Formula	System	Functional	Remark	Result
one Zn atom on free-standing monolayer 1H-MoSe2 with one Se vacancy in the upper face	at the transition state for passing through	r2SCAN+rVV10	-	z (mid-plane of the sheet = 0) -0.06 angstrom; QB(Zn) 0.33 e; local magnetic moment on the Zn atom from Hirshfeld partitioning 0.13 μB; total spin moment M_tot 2 μB; shortest Zn-Se distance 2.37 angstrom; shortest Zn-Mo distance 2.43 angstrom
one Na atom on suspended single-layer 1H-WSe2 containing one W vacancy	in the ground-state configuration	r2SCAN+rVV10	-	z (mid-plane of the sheet = 0) 0.00 angstrom; QB(Na) 0.81 e; local magnetic moment on the Na atom from Hirshfeld partitioning 0.01 μB; total spin moment M_tot 1 μB; shortest Na-Se distance 2.69 angstrom; shortest Na-W distance 3.39 angstrom
one Na atom on a suspended 1H-MoS2 monolayer having a single upper-face S vacancy, with 4% biaxial tensile strain	adsorption from the upper side, relaxed	r2SCAN+rVV10	this method missed its lab check	z (mid-plane of the sheet = 0) 2.70 angstrom
one Sn atom on a substrate-free 1H-MoSe2 single layer with an isolated Se vacancy in the upper atomic plane of Se	adsorption minimum, atom coming from beneath the sheet	r2SCAN+rVV10	this method missed its lab check	z (mid-plane of the sheet = 0) -3.34 angstrom
Cr adatom on a free-standing 1T-TiS2 monolayer containing a single top-layer S vacancy	adsorption from the upper side, relaxed	r2SCAN+rVV10	this method missed its lab check	z (mid-plane of the sheet = 0) 2.11 angstrom
single Sn atom on freestanding 1H-WS2 monolayer with two adjacent S vacancies in the top S layer	adsorption from the upper side, relaxed	r2SCAN+rVV10	this method missed its lab check	z (mid-plane of the sheet = 0) 2.35 angstrom
one aluminum atom on free-standing monolayer 1H-WSe2 with oxygen in place of one selenium of the upper face	adsorption minimum, atom coming from beneath the sheet	r2SCAN+rVV10	this method missed its lab check	z (mid-plane of the sheet = 0) -3.49 angstrom
one nickel atom on free-standing monolayer 1H-MoSe2 with oxygen in place of one selenium of the upper face	adsorption from the upper side, relaxed	r2SCAN+rVV10	this method missed its lab check	z (mid-plane of the sheet = 0) 2.36 angstrom
one Cr atom on a free-standing GaSe monolayer missing one Se atom from its upper face	in the ground-state configuration	r2SCAN+rVV10	-	z (mid-plane of the sheet = 0) 0.07 angstrom; QB(Cr) 0.47 e; local magnetic moment on the Cr atom from Hirshfeld partitioning 2.25 μB; total spin moment M_tot 2 μB; shortest Cr-Ga distance 2.39 angstrom; shortest Cr-Se distance 2.65 angstrom
one magnesium atom on free-standing monolayer 1H-WSe2 with oxygen in place of one selenium of the upper face	adsorption minimum, atom coming from beneath the sheet	r2SCAN+rVV10	this method missed its lab check	z (mid-plane of the sheet = 0) -4.26 angstrom
lone tungsten atom on a free-standing one-layer h-BN membrane with a 21.8° pentagon/heptagon tilt grain boundary of the N-N bonded type	adsorption minimum, atom coming from beneath the sheet	r2SCAN+rVV10	this method missed its lab check	z (mid-plane of the sheet = 0) -2.67 angstrom
one Ru atom on a free-standing GaSe monolayer missing one Se atom from its upper face	adsorption from the upper side, relaxed	r2SCAN+rVV10	this method missed its lab check	z (mid-plane of the sheet = 0) 2.65 angstrom
one Sc atom on a substrate-free 1H-WSe2 single layer with an isolated Se vacancy in the upper atomic plane of Se	adsorption from the upper side, relaxed	r2SCAN+rVV10	this method missed its lab check	z (mid-plane of the sheet = 0) 2.10 angstrom
one lithium atom on free-standing monolayer 1H-MoTe2 with oxygen in place of one tellurium of the upper face	adsorption from the upper side, relaxed	r2SCAN+rVV10	this method missed its lab check	z (mid-plane of the sheet = 0) 2.71 angstrom
Nb adatom on a free-standing 1T-HfSe2 monolayer containing a single top-layer Se vacancy	activated state for permeation through the membrane	r2SCAN+rVV10	-	z (mid-plane of the sheet = 0) -0.25 angstrom; QB(Nb) 0.90 e; shortest Nb-Se distance 2.42 angstrom; shortest Nb-Hf distance 2.82 angstrom; deformation energy of the sheet 3.80 eV
one tin atom on free-standing monolayer 1H-TaS2 with oxygen in place of one sulfur of the upper face	adsorption minimum, atom coming from beneath the sheet	rev-vdW-DF2	the same calculation in r2SCAN+rVV10 missed its lab check	z (mid-plane of the sheet = 0) -3.31 angstrom